Simulation summary

Calculations on In2GaAlSb4 (space group Cm) with evGW0@r2SCAN yield a calculated min. direct gap of 0.705 eV.

With r²SCAN, we obtain for Ca2Pd3Ag (space group No. 166) a phonon-limited basal-plane resistivity at 300 K of 11.02 micro-ohm cm, a c-axis electron-phonon resistivity at 300 K of 8.870 micro-ohm cm, an electron-phonon coupling constant λ of 0.160 and an electron mean free path λ (300 K) of 17.42 nm.